Compound, Symmetry, Case, Theory, Remark, Result
ZrSnS₄, P2/m, -, PBE+D3(BJ), -, lowest optical phonon at the zone centre (negative if imaginary) 38.99 cm⁻¹
Mg₂SnSe₆O, -, 2D form, HSE06@PBE, doubtful, electron affinity 4.22 eV
LuScGa₆N₈, C2/m, -, r2SCAN, doubtful: the gap is so narrow that the bands may be inverted, hole mass (harmonic mean over directions) 0.353 m_e
alpha-cristobalite-like CO2, P41212, -, PBE, doubtful: it includes the strain energy of another functional's geometry, energy relative to the C2 structure 8.50 meV/atom